Task: estimate the DFT (r2SCAN) result for Li2Zr4O3 in R-3m.
Answer: area-averaged γ of the equilibrium crystal shape (ECS) 0.91 J/m2, relative area of the most exposed facet family in the Wulff construction 59 %, Wulff shape flatness 2.87, crystal elongation from the Wulff construction 1, Wulff shape sphericity Ψ 0.76 and formation energy E_f of 5 nm NPs -1.790 eV atom⁻¹